DFT results

| formula | system | theory | remark | IIR per cell (E ⊥ surface) [km/mol] |
|---|---|---|---|---|
| amorphous SiO2 with 4.1 OH per nm² | band of the bend of OH bonded to Si (mixed with the Si-O stretch of OH bonded to Si; motion of the slab's own bonds; one mode per cell) at the reacting site after the step O-H* + O-Ru(EtCp)* → (O)2Ru* + EtCpH (earlier: Ru(EtCp)(dmpd) binds at O-H and loses dmpd as Hdmpd; dmpd = 2,4-dimethylpentadienyl), 1.5 nm² cell | r2SCAN+rVV10 | not checked against measurements; one small patch, and a learned potential made the glass; the product may have lower forms | 63 |